r2SCAN meta-GGA predicts that a substitutional Cl impurity at the Se site (site 1 of 4) in LaSe₂ (space group Pma2, orthorhombic) (1/16 substitution) has an a-axis lattice constant of 8.564 Å, a cell parameter along the b axis of 4.310 Å, a c lattice constant of 8.523 Å, an average distance from the dopant site to its 5 nearest neighbors of 3.201 Å and a change in average atomic volume of -0.333 %.
r2SCAN meta-GGA gives CaPPt₃ (space group C2/m, monoclinic) an a-axis lattice constant of 8.037 Å, a cell parameter along the b axis of 8.037 Å and a c lattice constant of 5.446 Å.
r2SCAN meta-GGA gives Ga substituting for Zn (4-fold site) in Zn2TiO4 (space group Imma) (1 in 8) an a-axis lattice constant of 5.945 Å, a cell parameter along the b axis of 5.932 Å, a c lattice constant of 8.574 Å, an average distance from the dopant site to its 4 nearest neighbors of 1.881 Å and a change in average atomic volume of -0.483 %.
r2SCAN meta-GGA predicts that Ga₅YZn (space group P4/mmm, tetragonal) has an a-axis lattice constant of 4.446 Å and a c lattice constant of 6.681 Å.
r2SCAN meta-GGA predicts that a substitutional Nb impurity at the Mo site in wolframite-type MoNiO₄ (1/4 substitution) has an a-axis lattice constant of 4.555 Å, a cell parameter along the b axis of 5.623 Å, a c lattice constant of 4.889 Å, an average distance from the dopant site to its 6 nearest neighbors of 2.007 Å and a change in average atomic volume of -0.658 %.
HSE06 hybrid DFT gives AsCdPSr₂ (space group Cmc2₁, orthorhombic) an a-axis lattice constant of 4.388 Å, a cell parameter along the b axis of 16.63 Å, a c lattice constant of 7.693 Å, a crystal density of 4.655 g/cm³, a ⟨d_NN⟩ of 2.825 Å and a shortest interatomic distance of 2.628 Å.
r2SCAN meta-GGA predicts that rock salt NSc (space group Fm3̄m, cubic) has an a-axis lattice constant of 13.49 Å. Measurements on NSc (Fm-3m) find a = 4.505 Å (NaCl type).
HSE06 hybrid DFT predicts that AlO₃Sb (space group R3m, rhombohedral) has an a-axis lattice constant of 5.383 Å, a c lattice constant of 6.787 Å, a crystal density of 5.754 g/cm³, a ⟨d_NN⟩ of 1.886 Å and an average bond length from Al to its 6 closest atoms of 1.941 Å.
r2SCAN meta-GGA predicts that a substitutional Ga impurity at the Zn site in AsLa₂O₂SbZn₂ (space group P4mm, tetragonal) (25% Ga-doped) has an a-axis lattice constant of 4.222 Å, a c lattice constant of 9.207 Å, an average distance from the dopant site to its 8 nearest neighbors of 2.827 Å and a change in average atomic volume of 1.377 %.
r2SCAN meta-GGA predicts that a substitutional Bi impurity at the Sn site in orthorhombic CdO₃Sn (1/8 substitution) has an a-axis lattice constant of 5.637 Å, a cell parameter along the b axis of 7.966 Å, a c lattice constant of 5.510 Å, an average distance from the dopant site to its 6 nearest neighbors of 2.183 Å and a change in average atomic volume of 2.080 %.
r2SCAN meta-GGA gives TaAu4 (space group I4/mmm) an a-axis lattice constant of 2.927 Å, a c lattice constant of 20.38 Å, a crystal density of 18.43 g/cm³, a ⟨d_NN⟩ of 2.882 Å and a shortest interatomic distance of 2.855 Å.
DFT (PBEsol) gives AlCFeNi₂ (space group P4/mmm, tetragonal) an a-axis lattice constant of 3.734 Å, a c lattice constant of 3.681 Å, a crystal density of 6.865 g/cm³, a ⟨d_NN⟩ of 2.007 Å and an average bond length from Al to its 12 closest atoms of 2.628 Å.
DFT (PBEsol) predicts that CrInPd₆ (space group Pmmm, orthorhombic) has an a-axis lattice constant of 3.903 Å, a cell parameter along the b axis of 3.910 Å and a c lattice constant of 7.805 Å.
r2SCAN meta-GGA predicts that a substitutional C impurity at the O site (site 1 of 2) in OZr₄ (space group R3̄, rhombohedral) (1/6 substitution) has an a-axis lattice constant of 5.663 Å, a c lattice constant of 31.25 Å, an average distance from the dopant site to its 6 nearest neighbors of 2.271 Å and a change in average atomic volume of 0.810 %.
DFT (PBEsol) gives a substitutional Ba impurity at the La site in LaMnNP (space group P4/nmm, tetragonal) (1/8 substitution) an a-axis lattice constant of 3.778 Å, a c lattice constant of 8.236 Å, an average distance from the dopant site to its 5 nearest neighbors of 2.739 Å and a change in average atomic volume of 1.370 %.
r2SCAN meta-GGA gives Cu₄GaY (space group Cmmm, orthorhombic) an a-axis lattice constant of 5.038 Å, a cell parameter along the b axis of 8.689 Å and a c lattice constant of 4.107 Å.